DFT results

According to LAK on r2SCAN geometries, a Zn atom (bonded to 4 O at 1.91 to 2.03 Å) in amorphous Ga-Zn oxide (Ga:Zn = 1:5) (defect-free, quenched sample 7) (remark: such values missed their lab check; a learned potential made the glass) has a zinc-67 quadrupolar coupling C_Q of -18.0 MHz. According to HSE06 on r2SCAN geometries, a Zn atom (bonded to 4 O; 3.49 Å from the defect) at an O vacancy with one H 4.1 Å away (charge -1; as H on metal; the missing O was bonded to 2 Ga and 1 Zn; the metals nearest to the vacant site are Zn at 1.3 Å, Ga at 1.4 Å, Ga at 2.5 Å, Ga at 3.3 Å and Ga at 3.7 Å) in amorphous GaZnO_x (Ga/Zn = 2/1) (remark: such values missed their lab check; a learned potential made the glass; metals trap two of the electrons; includes a lasting rearrangement of the glass) has a zinc-67 quadrupolar coupling C_Q of 25.6 MHz. According to LAK on r2SCAN geometries, a Zn atom (bonded to 4 O at 1.92 to 1.98 Å) in amorphous In-Zn oxide (In:Zn = 1:2) (defect-free, quenched sample 3) (remark: such values missed their lab check; a learned potential made the glass) has a zinc-67 quadrupolar coupling C_Q of 17.9 MHz. According to r²SCAN, a Zn atom (bonded to 4 O; 2.87 Å from the defect) at interstitial H (charge -1; as H on metal; nearest metals In at 1.8 Å, In at 2.2 Å, Ga at 2.7 Å, Zn at 2.8 Å and Ga at 2.9 Å) in amorphous InGaZnO_x (In/Ga/Zn molar ratio 2/1/2) (remark: such values missed their lab check; a learned potential made the glass; usually not the lowest form at this charge) has a zinc-67 quadrupolar coupling C_Q of 15.5 MHz and an electric-field-gradient (EFG) asymmetry η of 0.71.